[r²SCAN] HfZnAl [P63/mmc]: plasma frequency = 4.47 eV, rms Fermi velocity = 6.66 ×10⁵ m/s, resistivity times mean free path = 17.1 ×10⁻¹⁶ Ω m², lowest plasma frequency = 3.26 eV, highest plasma frequency = 6.21 eV, resistivity times mean free path along best axis = 9.95 ×10⁻¹⁶ Ω m²
[r²SCAN] Cu4Ni2P6Sr3 [Immm]: plasma frequency = 3.68 eV, rms Fermi velocity = 4.87 ×10⁵ m/s, resistivity times mean free path = 18.4 ×10⁻¹⁶ Ω m², lowest plasma frequency = 3.18 eV, highest plasma frequency = 4.38 eV, resistivity times mean free path along best axis = 12.5 ×10⁻¹⁶ Ω m²
[r²SCAN] Al2Pd8Se [P4/mmm]: plasma frequency = 2.92 eV, rms Fermi velocity = 4.35 ×10⁵ m/s, resistivity times mean free path = 29.5 ×10⁻¹⁶ Ω m², lowest plasma frequency = 2.83 eV, highest plasma frequency = 3.10 eV, resistivity times mean free path along best axis = 27.7 ×10⁻¹⁶ Ω m²
[r²SCAN] AlCaCu2Si [Imm2]: plasma frequency = 5.51 eV, rms Fermi velocity = 7.19 ×10⁵ m/s, resistivity times mean free path = 12.2 ×10⁻¹⁶ Ω m², lowest plasma frequency = 4.69 eV, highest plasma frequency = 6.34 eV, resistivity times mean free path along best axis = 10.5 ×10⁻¹⁶ Ω m²
[r²SCAN] LaNi2Rh3 [P6/mmm]: plasma frequency = 4.67 eV, rms Fermi velocity = 3.79 ×10⁵ m/s, resistivity times mean free path = 9.24 ×10⁻¹⁶ Ω m², lowest plasma frequency = 4.33 eV, highest plasma frequency = 4.84 eV, resistivity times mean free path along best axis = 9.06 ×10⁻¹⁶ Ω m²
[r²SCAN] Al3Au8Y3 [C2/m]: plasma frequency = 3.83 eV, rms Fermi velocity = 5.20 ×10⁵ m/s, resistivity times mean free path = 18.7 ×10⁻¹⁶ Ω m², lowest plasma frequency = 3.16 eV, highest plasma frequency = 4.67 eV, resistivity times mean free path along best axis = 12.7 ×10⁻¹⁶ Ω m²
[r²SCAN] ordered Mg0.6Zn0.4 [Immm]: plasma frequency = 6.62 eV, rms Fermi velocity = 10.5 ×10⁵ m/s, resistivity times mean free path = 12.6 ×10⁻¹⁶ Ω m², lowest plasma frequency = 5.48 eV, highest plasma frequency = 7.18 eV, resistivity times mean free path along best axis = 10.9 ×10⁻¹⁶ Ω m²
[r²SCAN] Ta14V [P42/mnm]: plasma frequency = 1.75 eV, rms Fermi velocity = 1.65 ×10⁵ m/s, resistivity times mean free path = 30.5 ×10⁻¹⁶ Ω m², lowest plasma frequency = 1.74 eV, highest plasma frequency = 1.76 eV, resistivity times mean free path along best axis = 29.9 ×10⁻¹⁶ Ω m²
[r²SCAN] CaCu5P2 [Immm]: plasma frequency = 4.70 eV, rms Fermi velocity = 6.51 ×10⁵ m/s, resistivity times mean free path = 15.0 ×10⁻¹⁶ Ω m², lowest plasma frequency = 4.50 eV, highest plasma frequency = 5.01 eV, resistivity times mean free path along best axis = 13.5 ×10⁻¹⁶ Ω m²
[r²SCAN] Co2Pd2Pt5 [P-1]: plasma frequency = 4.75 eV, rms Fermi velocity = 3.95 ×10⁵ m/s, resistivity times mean free path = 10.2 ×10⁻¹⁶ Ω m², lowest plasma frequency = 4.00 eV, highest plasma frequency = 5.21 eV, resistivity times mean free path along best axis = 8.62 ×10⁻¹⁶ Ω m²
[r²SCAN] Rh3CuZn4 [I4/mmm]: plasma frequency = 5.42 eV, rms Fermi velocity = 7.75 ×10⁵ m/s, resistivity times mean free path = 13.3 ×10⁻¹⁶ Ω m², lowest plasma frequency = 4.87 eV, highest plasma frequency = 5.67 eV, resistivity times mean free path along best axis = 12.2 ×10⁻¹⁶ Ω m²
[r²SCAN] RuPt2 [Cmcm]: plasma frequency = 4.67 eV, rms Fermi velocity = 3.26 ×10⁵ m/s, resistivity times mean free path = 8.26 ×10⁻¹⁶ Ω m², lowest plasma frequency = 4.47 eV, highest plasma frequency = 4.87 eV, resistivity times mean free path along best axis = 7.47 ×10⁻¹⁶ Ω m²